formula  space group  system  experimental value  method  remark  result
α-cristobalite SiO2(101) with 4.9 NH2 per nm²  -  inhibitor layer of butanethiol (bound by BuSH + NH2* → C4H9S* + NH3), 1.63 nm² cell  -  ωB97M-V//r2SCAN+rVV10  r2SCAN+rVV10 missed its lab check on layers' densities and losses; the slab has a lower form; this layer may not form  saturated surface coverage, with filling stopped when sites run out or the energy gain per further molecule is more than 0.5 eV below that of the first 4.9 molecules per nm²
wurtzite AlN with In on 4.17% of the cation sites and Y on 4.17% of the cation sites  -  stress-free, one quasi-random Al44In2Y2N48 cell, single domain  -  r2SCAN  not checked against measurements  piezoelectric stress constant e33 1.51 C m⁻²; piezoelectric stress constant e31 -0.60 C m⁻²; piezoelectric stress constant e15 -0.33 C m⁻²; e31,f -1.07 C m⁻²
AlHF(ads) → AlF(ads) + H(ads) on the Mo(110) surface  -  -  -  harmonic transition-state theory on RPBE//rev-vdW-DF2  -  log10 of the site-normalized backward rate constant in s⁻¹ at unit coverages, 300 °C 10.5
clean Si(001)-2×1  -  reaction H2O(g) → OH* + H* (dissociative adsorption) at neighbouring atoms of two dimers in one row (bare Si and bare Si), 2.36 nm² cell  -  HSE06-D3(BJ)//r2SCAN+rVV10  r2SCAN+rVV10 missed its lab check on barriers; the path was followed in a higher electronic state  activation barrier from the adsorbed state 0.42 eV; transition state energy with respect to the isolated reactants -0.47 eV; backward reaction barrier 1.91 eV
IrO2  P42/mnm  dissolved Cu, rich limits set by the pure elements or spontaneous vacancies, ignoring other compounds  -  r2SCAN  not checked against measurements; a structure wasn't relaxed in its final electronic state; this route is in doubt  Ir-rich equilibrium activation enthalpy of interstitial diffusion, with its most stable site as the zero of energy 1.91 eV; O-rich equilibrium activation enthalpy of interstitial diffusion, with its most stable site as the zero of energy 4.76 eV
wurtzite Ga$_{0.75}$Sc$_{0.25}$N containing 16.7 at.% indium relative to total cations  -  zero pressure, one Ga$_{28}$Sc$_{12}$In$_{8}$N$_{48}$ SQS, single-domain state  -  HSE06  the same calculation in r2SCAN+rVV10 missed its lab check  d33 piezoelectric coefficient 8.9 pm/V; d31 piezoelectric coefficient -3.7 pm/V; d15 piezoelectric coefficient -3.6 pm/V; d33,f piezo coefficient of a clamped thin film (c-axis direction) 5.57 pm/V
gaseous SiCl3(NH2)  -  name: aminotrichlorosilane  -  binary-encounter-Bethe (BEB) theory on Hartree-Fock orbitals with an ωB97M-V threshold  not checked against measurements  total EI cross section (12 eV) 0.132 Å²; total EI cross section (15 eV) 1.31 Å²; total EI cross section (20 eV) 4.50 Å²; total EI cross section (30 eV) 9.12 Å²; total EI cross section (50 eV) 13.0 Å²; total EI cross section (70 eV) 13.8 Å²
Rh(111)/bcc Ta(110) CSL heterointerface containing F  -  1 solute per 0.75 nm², 6:5 surface unit cell match, twist angle 19.5°, Ta strain -0.4% and -2.4%  -  RPBE  not checked against measurements; an idealized interface, with no sites tried inside the Ta  minimum segregation energy over all sites, relative to a substitutional site in bulk Rh (negative if bound) -2.13 eV
amorphous indium gallium zinc oxide with an atomic ratio of In:Ga:Zn = 2:1:3  -  O atom (bonded to 2 In and 1 Ga; 3.84 Å from the defect) at interstitial H (charge -1; as a hydroxyl; nearest metals Zn at 2.5 Å, Zn at 2.5 Å, Zn at 2.6 Å, In at 2.7 Å and In at 2.7 Å)  -  r2SCAN  such values missed their lab check; a learned potential made the glass; metals trap two of the electrons, and in HSE06 such forms are almost never as stable as charge +1; includes a lasting rearrangement of the glass; the sign means little, as η is near 1  ¹⁷O quadrupole coupling constant (C_Q) 4.70 MHz; asymmetry parameter η of the electric field gradient tensor 0.92
t-phase Hf$_{0.5}$Zr$_{0.5}$O$_{2}$ (P42/nmc) with 6.25% Ga (cation-site basis) and 1.56% compensating O vacancies (O-site basis)  -  ε$_{xx}$ = ε$_{yy}$ = -2% referred to the polar phase's (111) plane, this phase's own lowest-energy orientation, one SQS realization, Hf$_{15}$Zr$_{15}$Ga$_{2}$O$_{63}$  -  r2SCAN+rVV10  the tetragonal cell is distorted, and is tetragonal only on average  volumetric mass density 8.116 g/cc
gas-phase dissociative electron attachment e⁻ + ZrCp2Cl → ZrCpCl⁻ + Cp  -  -  -  B2GP-PLYP-D3(BJ)//ωB97X-D3(BJ)  not checked against measurements; a ground state's spin is unsure  thermodynamic energy threshold E$_{thr}$ at 0 K 3.98 eV
the reaction 1/2 [RhCl(PF3)2]2(g) + 1/4 CH3OH(g) → Rh(s) + 2 PF3(g) + 1/4 CO(g) + HCl(g)  -  -  -  RPBE//rev-vdW-DF2  this method missed its lab check, putting depositions too far uphill  electronic energy of reaction 1.27 eV; reaction Gibbs energy at 200 °C with all gaseous species at partial pressures of 1 bar -0.82 eV; reaction Gibbs energy at 300 °C with all gaseous species at partial pressures of 1 bar -1.20 eV; reaction Gibbs energy at 400 °C with all gaseous species at partial pressures of 1 bar -1.57 eV
amorphous In-Ga mixed oxide with a molar In-to-Ga ratio of 3:1  -  In atom (bonded to 6 O; 3.65 Å from the defect) at an O vacancy holding one H (charge -1; as H on metal; the missing O was bonded to 3 In and 1 Ga; nearest metals Ga at 1.6 Å, In at 2.3 Å, In at 2.6 Å, In at 3.0 Å and In at 3.6 Å)  -  HSE06 on r2SCAN geometries  such values missed their lab check, which had only other elements; a learned potential made the glass; it may ionize in a larger cell; metals trap two of the electrons, and in HSE06 such forms are almost never as stable as charge +1  indium-115 quadrupolar coupling C_Q 83 MHz
HF$_{2}$⁻ attack on a Si(GeH$_{3}$)(OH)$_{2}$-GeH$_{3}$ cluster representing SiGe with Si–Ge bond rupture in aqueous medium  -  no further explicit waters, etchant at 1 mol/L, associative path  -  ωB97M-V/C-PCM//B3LYP-D4  this method missed its lab check; with so few waters the separated reactants lie too high, so the etchant seems too reactive; ωB97M-V's barriers for Ge and SiGe are far above those from measured etch rates  maximum Gibbs energy rise from the reactants or any minimum to a later transition state at 25 °C 36.8 kJ mol⁻¹; base-10 logarithm of the per-bond Eyring rate in s⁻¹ at 25 °C and an etchant concentration of 1 mol L⁻¹ 6.3
BN (boron nitride)  F$\bar{4}$3m  N self-interstitial, lowest-energy structure taken separately for each charge  -  r2SCAN  not checked against measurements  relaxation volume at charge -1, Fermi level at the top of the valence band 11.7 Å^3; relaxation volume for q = -1, E$_{F}$ at the CBM 11.2 Å^3; biaxial strain coefficient of the defect formation energy ((001) plane, tensile positive), lowest value over all orientations, charge state -1, Fermi energy at the valence-band edge -602 meV/%; maximum dE_f/dε over defect orientations for biaxial tensile strain in the (001) plane, q = -1, E$_{F}$ at the VBM -148 meV/%; strain sensitivity of the defect formation energy under [110] uniaxial tensile stress, signed minimum over orientations (q = -1, Fermi level at VBM) -303 meV/%; maximum strain derivative of the defect formation energy over orientations, uniaxial tension along [110], charge state -1, Fermi level at the VBM -75 meV/%
monoclinic gallium sesquioxide  -  Zn substituting for Ga, 4i Wyckoff site, 4 O neighbours, mean distance 1.85 Å  Ga2O3 (β, C2/m): defect level above the valence band = 0.79 eV (film, for Zn, deep acceptor, Zn on Ga site, Mg-Zn co-doped, optical absorption)  HSE06  a lower state may be missing; the host's gap may be too narrow; not checked against measurements  E(0/+1) - E$_{VBM}$ 0.73 eV; E$_{CBM}$ - E(0/+1) 3.50 eV; E(-1/0) - E$_{VBM}$ 0.98 eV; E$_{CBM}$ - E(-1/0) 3.24 eV
amorphous In-Ga-Zn oxide (In:Ga:Zn = 1:3:2)  -  In atom (with a share of the trapped electrons; neighbours O at 2.25, 2.30, 2.35, 2.56 and 2.64 Å; nearest metal Zn at 2.84 Å; 3.27 Å from the defect) at interstitial H (charge -1; as a hydroxyl; nearest metals Ga at 2.3 Å, Zn at 2.6 Å, Ga at 2.7 Å, Zn at 2.9 Å and Zn at 3.3 Å)  -  HSE06 on r2SCAN geometries  such values missed their lab check, which had only other elements; a learned potential made the glass; metals trap two of the electrons, and in HSE06 such forms are almost never as stable as charge +1  indium-115 quadrupolar coupling C_Q -227 MHz; asymmetry parameter η of the electric field gradient tensor 0.43
F-loss channel forming ZrFCl⁻ in DEA to gaseous ZrF$_{2}$Cl  -  -  -  r2SCAN-D4//ωB97X-D3(BJ)  not checked against measurements; a ground state's spin is unsure  thermodynamic energy threshold E$_{thr}$ at 0 K 5.92 eV
bare GaN(0001)-2×2 surface with Ga adatoms  -  reaction C3H8(g) → CH(CH3)2* + H* (dissociative adsorption; CH(CH3)2 goes to the Ga rest atom and H to the Ga adatom) at an adatom and the nearest rest atom (bare Ga and bare Ga), 1.05 nm² surface cell  -  HSE06-D3(BJ)//r2SCAN+rVV10  r2SCAN+rVV10 missed its lab check on barriers  activation barrier from the adsorbed state 1.51 eV; transition state energy with respect to the isolated reactants 1.07 eV; backward reaction barrier 1.54 eV; ΔE‡_overall, largest rise from any state to a subsequent one 1.51 eV
AcOH adsorbed on the bare MgO(100) surface  -  molecular adsorption, coverage 0.71 nm⁻²  -  r2SCAN+rVV10  at best metastable, as a reacted form is lower in r2SCAN+rVV10  net QTAIM charge of the adsorbate -0.04 e; vacuum energy level shift on adsorption -0.54 eV
clean Ru(0001)  -  inhibitor layer of diethyl sulfide (bound by Et2S → C2H5S* + C2H5*), 1.57 nm² supercell  -  r2SCAN+rVV10  this method missed its lab check on layers' densities and losses; this form may be reached only by further steps  reaction energy per added molecule from 0 to 0.6 per nm² -3.37 eV; reaction energy per added molecule from 0.6 to 1.3 per nm² -3.11 eV; reaction energy per added molecule from 1.3 to 1.9 per nm² -3.01 eV; reaction energy per added molecule from 1.9 to 2.5 per nm² -2.55 eV; reaction energy per added molecule from 2.5 to 3.2 per nm² -1.27 eV
Sn-doped polar orthorhombic HfO$_{2}$ (Pca2₁) with Sn on 18.8% of cation sites  -  fully relaxed (zero stress), one Hf$_{26}$Sn$_{6}$O$_{64}$ SQS realization, single ferroelectric domain, Voigt axes 1 ∥ long lattice vector and 3 ∥ P counted from fluorite  -  PBEsol  not checked against measurements  d33,f piezo coefficient of a clamped thin film (c-axis direction) -6.38 pm/V
reaction CH3CH2CH2CH3* → CH3CH2CH2CH2* + H* on Si-terminated ZrSi2(021) (axes c < a < b)  -  -  -  harmonic transition-state theory on rev-vdW-DF2  this method missed its lab check on barriers; the barrier may be too low, as DFT didn't follow the whole path  log10 of the forward rate coefficient in s⁻¹ at 200 °C -0.9; log10 of the forward rate coefficient in s⁻¹ at 300 °C 1.3; log10 of the forward rate coefficient in s⁻¹ at 400 °C 2.7; log10 of the site-normalized backward rate constant in s⁻¹ at unit coverages, 300 °C -4.6; log10 of the reaction probability per incident gas molecule at 300 °C -11.2
TiCl4 adsorbed on bare GaP(110)  -  coverage 0.80 per nm², intact  -  RPBE-D3//r2SCAN+rVV10  the same calculation in r2SCAN+rVV10 missed its lab check  adsorption energy, defined as E(adsorbate/surface) − E(surface) − E(free adsorbate) -0.92 eV